Formula; Symmetry; Case; Theory; Calculated electronic band gap [eV]
W2Cr; I4/mmm; (101) surface, 11.6 Å film; hybrid DFT (HSE06); 0.00
AgAl intermetallic; P4/mmm; (100) facet, 12.8 Å thick layer; HISS; 0.00
Mo3WSeS7; Cm; -; HISS+SOC; 1.45
lithium barium zirconium sulfide (Li₂Ba₂ZrS₅); C2/m; (010) facet, 8.0 Å thick layer; HISS+SOC; 3.43
lithium thallium gallium fluoride (LiTl₂GaF₆); P3̄m1; (112̄0) facet, 5.9 Å thick layer; hybrid DFT (HSE06); 5.94
magnesium zinc scandium selenide (MgZnSc₄Se₈); F4̄3m; -; hybrid DFT (HSE06); 1.47
CdAt₂; R3̄m; free-standing 2D crystal, 4-layer; HSE06+D3; 2.35
RhPt₂Ga₂ intermetallic; P3̄m1; (112̄0) facet, 8.2 Å thick layer; hybrid DFT (HSE06); 0.00
KLi₂AcBi₂ intermetallic; P3̄m1; -; HSEsol; 1.03
TiInSn intermetallic; P2₁/m; -; AM05; 0.00
RuPt₃ intermetallic; P4/mmm; (110) facet, 3.9 Å thick layer; hybrid DFT (HSE06); 0.00
TaRuAu intermetallic; I4mm; (110) facet, 4.7 Å thick layer; hybrid DFT (HSE06); 0.00
scandium tungsten carbide (Sc₂W₂C₃); C2/m; -; DFT (PBEsol); 0.00
(110)-oriented Sr₅N₂Se₂ surface; C2/m; 9.2 Å thick layer; r2SCAN+D4; 1.01
tantalum molybdenum boride (TaMo₂B₂); P4/mbm; -; hybrid DFT (HSE06); 0.00
(100)-oriented Y₅CS₅ surface; C2/m; 11.5 Å thick layer; HISS; 0.00